Computed values

AlLa3O6 (Cmc21, No. 36) / r²SCAN / polaron effective mass m*p (electron) 6.7 m0
YB3O6 (Ibam) / r²SCAN / polaron effective mass m*p (electron) 2.3 m0
orthorhombic inverse perovskite Ca3GeO (Pnma, No. 62) / r²SCAN / polaron effective mass m*p (electron) 0.16 m0 / polaron effective mass mp* (holes) 0.17 m0
BaMgTe2O7 (Ama2) / r²SCAN / polaron effective mass m*p (electron) 3.3 m0
IrAlF6 (R-3, No. 148) / r²SCAN / polaron effective mass m*p (electron) 18 m0
TiTe2O6 (P21/c, No. 14) / r²SCAN / polaron effective mass m*p (electron) 1.7 m0
AlCoMnTa (F-43m, No. 216) / r²SCAN / polaron effective mass m*p (electron) 1.5 m0
Sr6TiO8 (Fm-3m) / r²SCAN / polaron effective mass m*p (electron) 2.9 m0
As2Se3 (Pnma) / r2SCAN+rVV10 and r2SCAN / polaron effective mass m*p (electron) 0.43 m0
monazite-type YPO4 / r²SCAN / polaron effective mass m*p (electron) 5.8 m0
Zn(IO3)2 (P21) / r²SCAN / polaron effective mass m*p (electron) 2.5 m0
VBi2AgO6 (R3, No. 146) / r²SCAN / polaron effective mass m*p (electron) 3.5 m0 / polaron effective mass mp* (holes) 3.7 m0
Rb2Se2 (P-62m, No. 189) / r2SCAN+rVV10 and r2SCAN / polaron effective mass m*p (electron) 0.93 m0
Sr2HfS4 (Pbam) / r2SCAN+rVV10 and r2SCAN / polaron effective mass m*p (electron) 1.4 m0
Ba4GeSiS8 (Pmc21) / r2SCAN+rVV10 and r2SCAN / polaron effective mass m*p (electron) 2.0 m0
SrLaCuSe3 (Cmcm) / r2SCAN+rVV10 and r2SCAN / polaron effective mass m*p (electron) 1.0 m0 / polaron effective mass mp* (holes) 1.9 m0
Ta3TiO6 (R-3, No. 148) / r2SCAN+U / polaron effective mass m*p (electron) 7.7 m0 / polaron effective mass mp* (holes) 4.1 m0
BiSrO2Cl (Cmcm, No. 63) / r²SCAN / polaron effective mass m*p (electron) 2.0 m0
V2TiO7 (Pa-3, No. 205) / r²SCAN / polaron effective mass m*p (electron) 1.5 m0
monoclinic Nb2Ca2O7 / r²SCAN / polaron effective mass m*p (electron) 6.4 m0 / hole Fröhlich coupling constant 6.71
BiSrO3 (R3, No. 146) / r²SCAN / polaron effective mass m*p (electron) 9.6 m0
Ba2InNbO6 (Fm-3m) / r²SCAN / polaron effective mass m*p (electron) 9.0 m0
monoclinic ScOF (P21/c) / r²SCAN / polaron effective mass m*p (electron) 15 m0
V2O5 (Pnma, No. 62) / r2SCAN+rVV10 and r2SCAN / polaron effective mass m*p (electron) 13 m0 / polaron effective mass mp* (holes) 13 m0
TiZnTeO6 (P-31c, No. 163) / r²SCAN / polaron effective mass m*p (electron) 2.2 m0
Mg7Al22O40 (Cm) / r²SCAN / polaron effective mass m*p (electron) 1.0 m0
double perovskite NbScCa2O6 / r²SCAN / polaron effective mass m*p (electron) 2.0 m0
wittichenite-type Cu3SbS3 / r²SCAN / polaron effective mass m*p (electron) 0.89 m0
Al2CaO4 (P21/m, No. 11) / r²SCAN / polaron effective mass m*p (electron) 4.0 m0
antiferroelectric WMgPb2O6 / r²SCAN / polaron effective mass m*p (electron) 6.0 m0
monoclinic Mo2HfO8 (C2/c, No. 15) / r²SCAN / polaron effective mass m*p (electron) 3.8 m0
ZrTiO4 (P2/c) / r²SCAN / polaron effective mass m*p (electron) 6.7 m0 / polaron effective mass mp* (holes) 4.8 m0